First-principles data

InAgPdPt (space group #47); GGA-PBEsol; phonon-limited resistivity at 300 K: 7.7 μΩ cm
Al4Co (space group #139), +1.12% shear deformation between [110] and [001]; r²SCAN; phonon-limited resistivity at 300 K: 8.0 μΩ cm